Computed values

DFT-PBEsol predicts that the band of the umbrella of CH3 bonded to C (one mode per cell) at the reacting site before the step O-H* + O-ZnEt* → (O)2Zn* + C2H6 (earlier: ZnEt2 binds at O-H and loses Et as C2H6) on amorphous InGaZnO4 with 6.9 OH per nm² (1.2 nm² cell) (remark: not checked against measurements; one small patch, and a learned potential made the glass) has an out-of-plane IR intensity per cell of 2.0 km/mol.